Task: estimate the B2GP-PLYP-D3(BJ)//ωB97X-D3(BJ) result for the gas-phase dissociative electron attachment e⁻ + PdF(acac) → Pd(acac) + F⁻ (acac: acetylacetonato) (remark: not checked against measurements).
Answer: thermochemical onset at 0 K 0.08 eV

Task: estimate the CCSD(T)//ωB97X-D3(BJ) result for gas-phase electron-impact dissociative ionization of Ru(allyl)Br(CO) to RuBr(CO) + allyl⁺ + 2 e⁻ (remark: not checked against measurements; some of this molecule's thresholds have a large triples correction; a ground state's spin is unsure).
Answer: thermochemical onset at 0 K 11.59 eV

Task: estimate the B2GP-PLYP-D3(BJ)//ωB97X-D3(BJ) result for the gas-phase ion-pair formation e⁻ + SbMe2(tBu) → SbMe2⁻ + tBu⁺ + e⁻ (remark: not checked against measurements).
Answer: thermochemical onset at 0 K 8.07 eV

Q: What does ωB97M-V//ωB97X-D3(BJ) give for the gas-phase ion-pair formation e⁻ + La(NH2)(NEtMe)2 → La(NH2)(NEtMe)⁺ + NEtMe⁻ + e⁻ (remark: not checked against measurements)?
A: The thermochemical onset at 0 K is 7.51 eV.

Task: estimate the CCSD(T)//ωB97X-D3(BJ) result for the gas-phase dissociative ionization e⁻ + Sn(nBu)Cl2 → Sn(nBu)Cl + Cl⁺ + 2 e⁻ (remark: not checked against measurements).
Answer: thermochemical onset at 0 K 15.39 eV

Task: estimate the r2SCAN-D4//ωB97X-D3(BJ) result for the gas-phase ion-pair formation e⁻ + Mo(CO)4(py) → Mo(CO)3(py)⁻ + CO⁺ + e⁻ (py: pyridine) (remark: not checked against measurements).
Answer: thermochemical onset at 0 K 13.95 eV

Task: estimate the CCSD(T)//ωB97X-D3(BJ) result for the gas-phase dissociative electron attachment e⁻ + TaCl5(PH3) → TaCl4(PH3)⁻ + Cl (remark: not checked against measurements).
Answer: thermochemical onset at 0 K 1.71 eV

Q: What does r2SCAN-D4//ωB97X-D3(BJ) give for the gas-phase reaction e + WCl5(NiPr2) → WCl4(NiPr2) + Cl⁺ + 2e (remark: not checked against measurements)?
A: The thermochemical onset at 0 K is 15.24 eV.